First-principles data

According to PBEsol on HSE06 geometries, a nearest-neighbor Ca_Al–Ca_Al pair in aluminum nitride (AlN) (charge 0, spin 1, about C1 symmetry, nucleus: Al with 4 N at 1.86 to 1.90 Å, 3.81 Å from the atom with the most spin) has a ²⁷Al nuclear quadrupole coupling constant (NQCC) of 4.75 MHz and a net unpaired spin inside the atomic Voronoi polyhedron of -0.002 electrons.
According to PBEsol on HSE06 geometries, N on O's site next to Zr on Al's site in α-Al2O3 [R-3c] (charge -1, spin 1/2, about C1 symmetry, nucleus: Al with 6 O at 1.81 to 1.99 Å, 3.58 Å from the atom with the most spin) has a ²⁷Al nuclear quadrupole coupling constant (NQCC) of -4.25 MHz and a net unpaired spin inside the atomic Voronoi polyhedron of 0.004 electrons.